Relaxed structures from a DFT study of these cases:
- the As-F pair (As on Si's site and F off-centre on a vacant Si site) in NiSi (Pnma); MnP type structure, 96-site supercell
- As on Si's site in NiSi (Pnma); MnP type structure, 96-site supercell
- F off-centre on a vacant Si site in NiSi (Pnma); MnP type structure, 96-site supercell

They can include metastable forms, forms that only their symmetry keeps from distorting, and reference structures, such as a clean host or a free molecule. Many lattices were held, and may come from another functional. Learned potentials proposed many of the starting structures, and made any amorphous part.

A supercell with As in place of Si and F in place of Si (1 As, 1 F, 48 Ni and 46 Si atoms), relaxed in r2SCAN:
96
Lattice="0 0 -11.1399 0 -10.0301 -5.5699 -10.2255 0 -5.5699" pbc="T T T"
Ni -10.182 -9.179 -21.225
Si -9.316 -9.182 -19.039
Si -9.308 -5.86 -19.029
Ni -7.709 -7.543 -18.446
Ni -5.154 -7.522 -17.764
Si -6.763 -9.236 -17.182
Si -6.76 -5.876 -17.173
Si -8.589 -7.558 -16.27
Si -3.481 -7.524 -16.243
Si -8.577 -4.205 -16.219
Si -8.577 -0.81 -16.219
Ni -10.168 -9.224 -15.661
Ni -5.078 -9.224 -15.654
Ni -10.182 -5.867 -15.655
Ni -5.073 -5.842 -15.662
Ni -10.16 -2.508 -15.65
Ni -7.63 -9.19 -14.971
Ni -2.51 -9.177 -14.966
Ni -7.638 -5.919 -15.004
Ni -2.51 -5.848 -14.98
Ni -7.625 -2.508 -14.968
Si -6.02 -7.534 -14.396
Si -0.911 -7.504 -14.393
Si -6.098 -4.209 -14.411
Si -6.098 -0.806 -14.411
Si -9.308 -9.186 -13.459
Si -4.202 -9.197 -13.46
Si -9.316 -5.863 -13.469
Si -4.193 -5.876 -13.478
As -4.17 -2.508 -13.471
Si -9.286 -2.508 -13.444
Ni -7.709 -7.502 -12.876
Ni -2.594 -7.519 -12.867
Ni -7.791 -4.241 -12.921
Ni -2.561 -4.205 -12.858
Ni -7.791 -0.774 -12.921
Ni -2.561 -0.81 -12.858
Ni -5.139 -4.282 -12.252
Ni -5.139 -0.733 -12.252
Ni -5.154 -7.523 -12.194
Ni -0.049 -7.527 -12.194
Ni -0.027 -4.191 -12.177
Si -6.76 -9.169 -11.603
Si -1.635 -9.197 -11.603
Si -1.642 -5.858 -11.586
Si -6.763 -5.809 -11.612
F -6.208 -2.508 -11.613
Si -1.615 -2.508 -11.587
Si -8.589 -7.487 -10.7
Si -3.481 -7.522 -10.673
Si -3.465 -4.191 -10.661
Si -8.533 -4.141 -10.699
Si -8.533 -0.874 -10.699
Si -3.465 -0.824 -10.661
Ni -5.073 -9.203 -10.093
Ni -10.168 -5.821 -10.091
Ni -5.078 -5.822 -10.084
Ni -10.165 -2.508 -10.085
Ni -5.069 -2.508 -9.953
Ni -2.51 -9.197 -9.41
Ni -7.638 -9.126 -9.434
Ni -7.63 -5.855 -9.401
Ni -2.51 -5.868 -9.396
Ni -2.506 -2.508 -9.409
Ni -7.68 -2.508 -9.323
Si -6.02 -7.511 -8.826
Si -0.911 -7.541 -8.823
Si -6.063 -4.173 -8.796
Si -0.907 -4.178 -8.827
Si -6.063 -0.842 -8.796
Si -0.907 -0.837 -8.827
Si -4.193 -9.169 -7.908
Si -4.202 -5.848 -7.89
Si -9.319 -2.508 -7.854
Si -4.189 -2.508 -7.868
Ni -2.594 -7.526 -7.297
Ni -7.722 -4.205 -7.266
Ni -2.589 -4.188 -7.314
Ni -7.722 -0.81 -7.266
Ni -2.589 -0.827 -7.314
Ni -0.049 -7.518 -6.624
Ni -5.162 -4.188 -6.616
Ni -0.041 -4.177 -6.626
Ni -5.162 -0.827 -6.616
Ni -0.041 -0.838 -6.626
Si -1.629 -2.508 -6.053
Si -1.642 -9.187 -6.016
Si -1.635 -5.849 -6.033
Si -6.771 -2.508 -6.042
Si -3.462 -4.183 -5.131
Si -3.462 -0.832 -5.131
Ni -5.092 -2.508 -4.548
Ni -2.485 -2.508 -3.872
Si -0.891 -4.179 -3.243
Si -0.891 -0.836 -3.243
Ni -0.027 -0.824 -1.037

A supercell with As in place of Si and F in place of Si (1 As, 1 F, 48 Ni and 46 Si atoms), relaxed in r2SCAN:
96
Lattice="0 0 -11.1399 0 -10.0301 -5.5699 -10.2255 0 -5.5699" pbc="T T T"
Ni -10.164 -9.161 -21.185
Si -9.311 -9.172 -19.002
Si -9.302 -5.817 -19.047
Ni -7.706 -7.508 -18.444
Ni -5.162 -7.496 -17.754
Si -6.757 -9.196 -17.179
Si -6.763 -5.83 -17.181
Si -8.578 -7.515 -16.261
Si -3.473 -7.518 -16.239
Si -8.587 -4.19 -16.243
Si -8.576 -0.832 -16.205
Ni -5.08 -9.185 -15.657
Ni -10.109 -9.129 -15.713
Ni -10.182 -5.882 -15.659
Ni -5.076 -5.835 -15.653
Ni -10.17 -2.533 -15.617
Ni -7.627 -9.192 -14.98
Ni -2.504 -9.172 -14.956
Ni -7.626 -5.866 -14.981
Ni -2.517 -5.84 -14.978
Ni -7.635 -2.522 -14.959
Si -6.033 -7.523 -14.387
Si -0.906 -7.49 -14.381
Si -6.052 -4.187 -14.399
Si -6.089 -0.817 -14.39
Si -9.369 -9.241 -13.49
Si -4.199 -9.194 -13.465
Si -9.306 -5.885 -13.482
Si -4.199 -5.861 -13.458
As -4.148 -2.502 -13.454
Si -9.321 -2.53 -13.436
Ni -7.724 -7.559 -12.875
Ni -2.593 -7.524 -12.871
Ni -7.71 -4.184 -12.867
Ni -2.565 -4.193 -12.859
Ni -7.732 -0.844 -12.858
Ni -2.592 -0.768 -12.685
Ni -5.16 -7.537 -12.192
Ni -0.034 -7.47 -12.216
Ni -5.166 -4.198 -12.174
Ni -0.036 -4.171 -12.186
Ni -5.179 -0.819 -12.174
Si -6.768 -9.206 -11.596
Si -1.608 -9.191 -11.609
Si -6.752 -5.866 -11.617
Si -1.639 -5.854 -11.599
Si -6.778 -2.505 -11.579
Si -1.606 -2.497 -11.571
Si -8.58 -7.512 -10.682
Si -3.484 -7.519 -10.687
Si -8.582 -4.196 -10.679
Si -3.463 -4.182 -10.66
Si -8.617 -0.832 -10.647
Si -3.483 -0.823 -10.619
Ni -10.108 -2.572 -10.151
Ni -5.078 -9.234 -10.085
Ni -5.073 -5.856 -10.09
Ni -10.181 -5.836 -10.093
Ni -5.08 -2.511 -10.082
Ni -2.549 -9.132 -9.481
Ni -7.639 -9.166 -9.393
Ni -7.615 -5.854 -9.411
Ni -2.515 -5.869 -9.409
Ni -7.631 -2.504 -9.4
Ni -2.506 -2.516 -9.393
Si -0.91 -7.577 -8.826
Si -6.016 -7.531 -8.818
Si -6.038 -4.178 -8.819
Si -0.907 -4.213 -8.824
Si -6.04 -0.834 -8.823
Si -0.893 -0.831 -8.827
Si -4.218 -9.173 -7.884
Si -4.192 -5.856 -7.897
Si -9.376 -2.457 -7.924
Si -4.197 -2.508 -7.893
Ni -2.593 -7.559 -7.298
Ni -2.594 -4.19 -7.321
Ni -7.727 -4.139 -7.301
Ni -7.731 -0.837 -7.297
Ni -2.586 -0.828 -7.339
Ni -0.033 -4.241 -6.652
Ni -0.033 -7.52 -6.616
Ni -5.163 -4.182 -6.633
Ni -5.171 -0.835 -6.64
Ni -0.038 -0.832 -6.615
Ni -10.219 -0.836 -6.534
Si -1.597 -2.516 -6.075
Si -1.596 -9.17 -5.984
Si -1.645 -5.868 -6.042
Si -6.768 -2.497 -6.027
Si -3.474 -4.208 -5.154
Si -3.468 -0.835 -5.181
Ni -5.092 -2.481 -4.53
Ni -2.522 -2.603 -3.976
Si -0.891 -4.145 -3.264
F -1.543 -0.87 -3.261

A supercell with As in place of Si and F in place of Si (1 As, 1 F, 48 Ni and 46 Si atoms), relaxed in r2SCAN:
96
Lattice="0 0 -11.1399 0 -10.0301 -5.5699 -10.2255 0 -5.5699" pbc="T T T"
Ni -10.188 -9.176 -21.242
Si -9.324 -9.202 -19.038
Si -9.309 -5.87 -19.022
Ni -7.713 -7.525 -18.442
Ni -5.153 -7.514 -17.758
Si -6.75 -9.196 -17.173
Si -6.751 -5.848 -17.176
Si -8.593 -7.534 -16.256
Si -8.602 -0.828 -16.256
Si -3.469 -7.491 -16.245
Si -8.575 -4.179 -16.248
Ni -10.185 -9.191 -15.657
Ni -5.062 -9.187 -15.669
Ni -10.174 -5.859 -15.655
Ni -5.073 -5.833 -15.657
Ni -10.18 -2.519 -15.667
Ni -7.628 -9.186 -14.976
Ni -2.502 -9.161 -15.013
Ni -7.641 -5.87 -14.983
Ni -2.516 -5.825 -14.974
Ni -7.64 -2.485 -14.976
Si -6.017 -7.525 -14.393
Si -0.915 -7.513 -14.388
Si -6.088 -4.223 -14.395
Si -6.077 -0.809 -14.37
Si -9.311 -9.194 -13.458
Si -4.159 -9.201 -13.484
Si -4.207 -5.873 -13.453
Si -9.315 -5.838 -13.453
Si -9.326 -2.496 -13.466
As -4.136 -2.505 -13.478
Ni -7.71 -7.512 -12.88
Ni -2.592 -7.523 -12.879
Ni -7.72 -4.174 -12.862
Ni -7.728 -0.84 -12.856
Ni -2.576 -0.803 -12.868
Ni -2.575 -4.262 -12.833
Ni -5.149 -7.562 -12.196
Ni -0.057 -7.559 -12.192
Ni -5.164 -4.19 -12.183
Ni -0.034 -4.191 -12.192
Ni -5.156 -0.822 -12.16
Si -6.758 -9.191 -11.608
Si -1.702 -9.239 -11.573
Si -6.742 -5.854 -11.607
Si -1.635 -5.893 -11.576
Si -6.772 -2.505 -11.578
Si -1.63 -2.529 -11.614
Si -3.466 -7.572 -10.668
Si -8.576 -7.522 -10.688
Si -8.593 -4.179 -10.669
Si -3.467 -4.211 -10.666
Si -8.596 -0.831 -10.665
Si -3.452 -0.834 -10.656
Ni -10.173 -5.852 -10.085
Ni -5.072 -5.861 -10.086
Ni -10.179 -2.504 -10.085
Ni -5.067 -2.516 -10.092
Ni -5.103 -9.122 -10.014
Ni -7.645 -9.195 -9.41
Ni -7.626 -5.856 -9.411
Ni -2.515 -5.88 -9.402
Ni -7.635 -2.511 -9.397
Ni -2.503 -2.537 -9.439
Ni -2.44 -9.125 -9.348
Si -0.907 -0.832 -8.858
Si -6.035 -7.508 -8.805
Si -0.908 -7.511 -8.805
Si -6.023 -4.178 -8.82
Si -0.91 -4.189 -8.824
Si -6.036 -0.835 -8.843
Si -4.172 -9.176 -7.883
Si -4.202 -5.837 -7.885
Si -9.318 -2.504 -7.886
Si -4.164 -2.501 -7.912
Ni -2.548 -0.834 -7.389
Ni -2.593 -7.467 -7.275
Ni -7.714 -4.19 -7.308
Ni -2.59 -4.186 -7.318
Ni -7.718 -0.834 -7.3
Ni -5.158 -0.829 -6.762
Ni -0.038 -7.51 -6.622
Ni -5.152 -4.15 -6.628
Ni -0.05 -4.149 -6.622
Ni -0.059 -0.831 -6.625
Si -1.641 -9.161 -6.05
Si -1.635 -5.821 -6.014
Si -6.763 -2.509 -6.046
Si -1.683 -2.467 -6.027
Si -3.455 -4.14 -5.125
F -4.052 -0.859 -5.066
Ni -5.139 -2.604 -4.46
Ni -2.401 -2.581 -3.82
Si -0.928 -0.825 -3.27
Si -0.897 -4.2 -3.239
Ni -0.053 -0.835 -1.058

A supercell with As in place of Si and F in place of Si (1 As, 1 F, 48 Ni and 46 Si atoms), relaxed in r2SCAN:
96
Lattice="0 0 -11.1399 0 -10.0301 -5.5699 -10.2255 0 -5.5699" pbc="T T T"
Ni -10.184 -9.218 -21.219
Si -9.314 -9.195 -19.025
Si -9.296 -5.864 -19.044
Ni -7.707 -7.519 -18.442
Ni -5.166 -7.514 -17.766
Si -6.744 -9.197 -17.174
Si -6.767 -5.841 -17.171
Si -3.479 -7.55 -16.266
Si -8.588 -7.523 -16.251
Si -8.582 -4.186 -16.237
Si -8.582 -0.829 -16.237
Ni -10.183 -9.189 -15.664
Ni -5.057 -9.226 -15.657
Ni -5.075 -5.854 -15.661
Ni -10.184 -5.827 -15.649
Ni -10.171 -2.508 -15.506
Ni -7.621 -9.193 -14.981
Ni -2.516 -9.18 -14.963
Ni -7.633 -5.875 -14.973
Ni -2.521 -5.903 -15.005
Ni -7.621 -2.508 -14.973
Si -6.023 -7.539 -14.399
Si -0.907 -7.529 -14.391
Si -6.06 -4.197 -14.409
Si -6.06 -0.818 -14.409
Si -9.296 -9.182 -13.474
Si -4.196 -9.189 -13.461
Si -9.314 -5.85 -13.455
Si -4.218 -5.881 -13.478
Si -9.306 -2.508 -13.427
As -4.12 -2.508 -13.422
Ni -7.707 -7.526 -12.872
Ni -2.596 -7.496 -12.876
Ni -2.654 -4.305 -12.918
Ni -7.707 -4.177 -12.867
Ni -7.707 -0.838 -12.867
Ni -2.654 -0.71 -12.918
Ni -0.008 -4.254 -12.269
Ni -5.166 -7.532 -12.196
Ni -0.036 -7.513 -12.194
Ni -5.164 -4.196 -12.178
Ni -5.164 -0.819 -12.178
Si -6.767 -9.205 -11.601
Si -1.645 -9.162 -11.604
Si -6.744 -5.848 -11.605
Si -1.638 -5.82 -11.596
Si -6.758 -2.508 -11.583
F -1.044 -2.508 -11.638
Si -8.588 -7.522 -10.681
Si -3.479 -7.495 -10.696
Si -8.586 -4.181 -10.671
Si -3.407 -4.149 -10.686
Si -3.407 -0.866 -10.686
Si -8.586 -0.834 -10.671
Ni -5.075 -9.191 -10.091
Ni -10.183 -5.857 -10.095
Ni -5.057 -5.819 -10.087
Ni -10.195 -2.508 -10.112
Ni -5.051 -2.508 -10.077
Ni -7.633 -9.17 -9.403
Ni -2.521 -9.143 -9.435
Ni -7.621 -5.852 -9.411
Ni -2.516 -5.865 -9.393
Ni -7.619 -2.508 -9.409
Ni -2.555 -2.508 -9.322
Si -6.023 -7.506 -8.829
Si -0.907 -7.516 -8.821
Si -6.018 -4.169 -8.809
Si -0.946 -4.18 -8.799
Si -6.018 -0.846 -8.809
Si -0.946 -0.835 -8.799
Si -4.218 -9.164 -7.908
Si -4.196 -5.857 -7.891
Si -9.31 -2.508 -7.936
Si -4.199 -2.508 -7.854
Ni -2.596 -7.549 -7.306
Ni -7.704 -4.152 -7.296
Ni -2.603 -4.213 -7.274
Ni -7.704 -0.863 -7.296
Ni -2.603 -0.802 -7.274
Ni -0.036 -7.532 -6.624
Ni -5.149 -4.192 -6.609
Ni -0.045 -4.192 -6.61
Ni -5.149 -0.823 -6.609
Ni -0.045 -0.823 -6.61
Si -1.648 -2.508 -6.062
Si -1.638 -9.225 -6.026
Si -1.645 -5.883 -6.035
Si -6.734 -2.508 -6.016
Si -3.458 -4.206 -5.105
Si -3.458 -0.809 -5.105
Ni -5.061 -2.508 -4.512
Ni -2.484 -2.508 -3.866
Si -0.934 -4.201 -3.26
Si -0.934 -0.815 -3.26
Ni -0.008 -0.761 -1.129
